DFT results

PBEsol gives Sn3CuAu2 (C2/m) (biaxial ε∥ = -3.6%, (100) plane) an atomic volume of 20.4 Å3/atom.